Formula & Symmetry & System & Functional & Remark & Result \\
\hline
HfB12 & Fm-3m & (001) surface, 3.7 Å film & GGA-PBEsol & - & work function 5.98 eV \\
BaSrTe$_{2}$ & R$\bar{3}$m, rhombohedral & (10$\bar{1}$0)-oriented surface, 8.3 Å film & HSE03 & doubtful: it includes the strain energy of another functional's geometry & surface energy 0.70 J/m2 \\
Hf$_{2}$TaAu & P4/mmm, tetragonal & Mo$_\text{Ta}$ center, 1 in 8 & r²SCAN & - & lattice constant a 3.368 Å; lattice constant c 6.859 Å; mean distance from the doped site to its 8 nearest neighbours 2.860 Å; change in volume per atom -0.649 % \\
YGeS & I4/mmm, tetragonal & Si$_\text{Ge}$ center, 1 in 10 & AM05 & - & density of states within about 0.4 eV of the Fermi level 0.371 states/eV per atom \\